DFT results

Crystal  Space group  Theory  Mo-site bond length averaged over the 6 nearest neighbours [Å]
Pt2SnMoS8  C2/m  DFT (PBE)  2.457
Hf3MoTi2N6  C2/m  DFT (r2SCAN)  2.261
Nb7MoN8  P2/m  DFT (PBEsol)  2.187
Mo3Hf3CN5  P2/m  DFT (PBEsol)  2.218
TiMoSe3Te  P2_1/m  rev-vdW-DF2  2.668
V2MoHfO8  P2  DFT (PBE)  1.980
HfRu2MoO8  P2/m  DFT (PBEsol)  1.997
ordered MoS1.75Se0.25  Cm  PBE+D3(BJ)  2.415
MoCu2Na2O6  C2  DFT (PBEsol)  1.935
HfMoSe4  P2/m  PBE+D3(BJ)  2.573
Hf2TiMoO8  P2/m  DFT (PBE)  2.037